PBE gives a neutral vacancy on the O sublattice (V_O) (site 2 of 2) in Sc₂GaAlO₆ in R3, no. 146 (40 atoms per supercell, pure elements as reference) (remark: doubtful: it includes the strain energy of another functional's geometry) a defect formation energy of 5.18 eV.
r²SCAN predicts that a neutral vacancy on the O sublattice (V_O) (3-fold site) in MgTiO₃ in C2/m, no. 12 (30 atoms per supercell, pure elements as reference) has a defect formation energy of 6.63 eV.
PBEsol predicts that the neutral S self-interstitial (Sᵢ) in Cd₂TeS in P4̄m2, no. 115 (32 atoms per supercell, pure elements as reference) has a defect formation energy of 0.68 eV.
r²SCAN predicts that a neutral Ti vacancy in HfTiSi2 in Pmn21 (32-atom cell, from the pure elements) (remark: doubtful: it includes the strain energy of another functional's geometry) has a defect formation energy of 3.29 eV.
MACE-MPA-0 (machine-learned potential) gives a neutral vacancy on the Sc sublattice (V_Sc) in ScInN₂ in R3̄m, no. 166 (biaxially strained by +2% in the (0001) plane ({111} in cubic notation), cell of 28 atoms, elemental reference states) a defect formation energy of 5.00 eV.
PBEsol predicts that a neutral C vacancy (2-fold site) in rhombohedral B4C in R-3m (60-atom cell, C-rich) has a defect formation energy of 0.54 eV.
PBE predicts that neutral interstitial Cu (Cuᵢ) in Sc₂InGaO₆ in R3, no. 146 (40 atoms per supercell, pure elements as reference) (remark: doubtful: it includes the strain energy of another functional's geometry) has a defect formation energy of 4.98 eV.
PET-OMat-S+D3(BJ) (machine-learned potential) gives a neutral vacancy on the Se sublattice (V_Se) (site 5 of 6) in WMo₃S₂Se₆ in Cm, no. 8 (24 atoms per supercell, pure elements as reference) a defect formation energy of 3.23 eV.